Calculated properties

Q: What does r2SCAN give for Al substituting for Cu in H2CuSe2O6 (space group P21/c) (1 in 4) (remark: not the ground state)?
A: The maximum local spin moment is 0.530 Bohr magnetons.

Task: estimate the r²SCAN+rVV10 result for K2H2MnOF5 (space group P21/m) (remark: not the ground state).
Answer: maximum local spin moment 3.427 Bohr magnetons

Task: estimate the HSE12 result for Pt3Ni5 (space group Cmmm).
Answer: maximum local spin moment 1.445 Bohr magnetons

Task: estimate the PBEsol result for a (11-20) film of RbMgCrBr6 (about 10 Å thick, with I for the outermost Br).
Answer: maximum local spin moment 2.860 Bohr magnetons

Task: estimate the PBEsol result for Bi2FeF8 (space group C2/m).
Answer: maximum local spin moment 3.427 Bohr magnetons

Q: What does HISS give for CrInO3 (001) (space group Pnma) (10.3 Å film) (remark: not the ground state)?
A: The maximum local spin moment is 2.608 Bohr magnetons.

Q: What does vdW-DF give for CuPdMgO4 (space group Imma) (remark: doubtful: the run may have ended in a false, metastable or unconverged electronic or spin state)?
A: The maximum local spin moment is 0.001 Bohr magnetons.

Task: estimate the HSE06 result for Bi substituting for Se in Ag2InBSe4 (space group I-4) (1 in 16) (remark: doubtful: differences from other cells or methods may come from unequal k-meshes, smearings or other settings).
Answer: maximum local spin moment 0.176 Bohr magnetons